{"formula": "amorphous SiO2 with 4.1 OH per nm²", "case": "reaction [C7H17NO2Si]H* + MoO2Cl2 → [C7H17NO2Si]MoO2Cl* + HCl at a full inhibitor layer of (3-aminopropyl)triethoxysilane (bound by APTES + H* → SiC7H18NO2* + C2H6O; 1.4 per nm²), 1.45 nm² cell, gas at 10 Pa", "xc": "transition-state theory on HSE06-D3(BJ)//r²SCAN+rVV10", "remark": "not checked against measurements; one patch of a glass that a learned potential made; the slab has a lower form; with estimated vibrations", "log10(k/s⁻¹) from the adsorbed state at 400 °C": 4.6}